| Compound | Symmetry | System | Theory | Energy of cleavage [J m-2] |
|---|---|---|---|---|
| UNI | #129 | two-dimensional crystal, 2-layer stack | BEEF-vdW | 0.19 |
| ZnPSeS$_2$ | #12 | two-dimensional crystal, 2-layer stack | HSE06+D3 | 0.21 |
| Cu$_2$SnBr$_6$ | #148 | two-dimensional crystal, 1-layer slab | PET-OMAD-S+D3(BJ) (machine-learned potential) | 0.40 |
| 2H-SnS$_2$ | #164 | two-dimensional crystal, 5-layer stack | rev-vdW-DF2 | 0.30 |